Calculated properties

[DFT-r2SCAN] AlVO4 (space group I-4, No. 82): bulk-to-shear modulus ratio = 0.66, longitudinal sound velocity = 3.58 km s⁻¹, speed of sound (transverse waves) = 2.54 km s⁻¹, average sound velocity = 2.75 km s⁻¹, Debye temperature TD = 300 K, minimum lattice thermal conductivity κ_min = 0.65 W/(m·K)
[DFT-r2SCAN] Li3SmSb2 (space group P-3m1, No. 164): bulk-to-shear modulus ratio = 1.28, longitudinal sound velocity = 4.23 km s⁻¹, speed of sound (transverse waves) = 2.62 km s⁻¹, average sound velocity = 2.89 km s⁻¹, Debye temperature TD = 307 K, minimum lattice thermal conductivity κ_min = 0.67 W/(m·K)
[DFT-r2SCAN] Pd3Pt2Zn (space group Cmmm) (remark: metallic, and in good metals electrons carry most of the heat): bulk-to-shear modulus ratio = 3.31, longitudinal sound velocity = 4.43 km s⁻¹, speed of sound (transverse waves) = 2.06 km s⁻¹, average sound velocity = 2.32 km s⁻¹, Debye temperature TD = 281 K, minimum lattice thermal conductivity κ_min = 0.79 W/(m·K)
[r2SCAN+rVV10] Ca3Sb2 (space group Pnma, No. 62): bulk-to-shear modulus ratio = 1.58, longitudinal sound velocity = 4.37 km s⁻¹, speed of sound (transverse waves) = 2.56 km s⁻¹, average sound velocity = 2.84 km s⁻¹, Debye temperature TD = 267 K, minimum lattice thermal conductivity κ_min = 0.53 W/(m·K)
[DFT-r2SCAN] Nb3Al2 (space group P4/mbm, No. 127) (remark: metallic, and in good metals electrons carry most of the heat): bulk-to-shear modulus ratio = 1.59, longitudinal sound velocity = 6.87 km s⁻¹, speed of sound (transverse waves) = 4.01 km s⁻¹, average sound velocity = 4.45 km s⁻¹, Debye temperature TD = 514 K, minimum lattice thermal conductivity κ_min = 1.2 W/(m·K)
[r2SCAN+rVV10] Ba3AlSe4Cl (space group Pnma, No. 62): bulk-to-shear modulus ratio = 2.19, longitudinal sound velocity = 3.63 km s⁻¹, speed of sound (transverse waves) = 1.93 km s⁻¹, average sound velocity = 2.16 km s⁻¹, Debye temperature TD = 206 K, minimum lattice thermal conductivity κ_min = 0.43 W/(m·K)
[DFT-r2SCAN] Sr2InSbO6 (space group C2/m, No. 12): bulk-to-shear modulus ratio = 2.42, longitudinal sound velocity = 6.15 km s⁻¹, speed of sound (transverse waves) = 3.17 km s⁻¹, average sound velocity = 3.55 km s⁻¹, Debye temperature TD = 446 K, minimum lattice thermal conductivity κ_min = 1.2 W/(m·K)
[DFT-r2SCAN] Ca10(AsO4)6S (space group P-3, No. 147): bulk-to-shear modulus ratio = 2.11, longitudinal sound velocity = 6.07 km s⁻¹, speed of sound (transverse waves) = 3.27 km s⁻¹, average sound velocity = 3.65 km s⁻¹, Debye temperature TD = 452 K, minimum lattice thermal conductivity κ_min = 1.2 W/(m·K)
[r2SCAN+rVV10] TiTaSe (space group P4/nmm, No. 129) (remark: metallic, and in good metals electrons carry most of the heat): bulk-to-shear modulus ratio = 1.49, longitudinal sound velocity = 3.86 km s⁻¹, speed of sound (transverse waves) = 2.30 km s⁻¹, average sound velocity = 2.54 km s⁻¹, Debye temperature TD = 286 K, minimum lattice thermal conductivity κ_min = 0.67 W/(m·K)
[DFT-r2SCAN] LaMgRh (space group Pnma, No. 62) (remark: metallic, and in good metals electrons carry most of the heat): bulk-to-shear modulus ratio = 3.06, longitudinal sound velocity = 3.95 km s⁻¹, speed of sound (transverse waves) = 1.88 km s⁻¹, average sound velocity = 2.12 km s⁻¹, Debye temperature TD = 223 K, minimum lattice thermal conductivity κ_min = 0.54 W/(m·K)
[DFT-r2SCAN] Pd4Pt (space group R-3m, No. 166) (remark: metallic, and in good metals electrons carry most of the heat): bulk-to-shear modulus ratio = 3.40, longitudinal sound velocity = 4.51 km s⁻¹, speed of sound (transverse waves) = 2.07 km s⁻¹, average sound velocity = 2.33 km s⁻¹, Debye temperature TD = 282 K, minimum lattice thermal conductivity κ_min = 0.79 W/(m·K)
[DFT-r2SCAN] TiCoGe (space group P-62m, No. 189) (remark: metallic, and in good metals electrons carry most of the heat): bulk-to-shear modulus ratio = 2.01, longitudinal sound velocity = 6.20 km s⁻¹, speed of sound (transverse waves) = 3.39 km s⁻¹, average sound velocity = 3.78 km s⁻¹, Debye temperature TD = 473 K, minimum lattice thermal conductivity κ_min = 1.3 W/(m·K)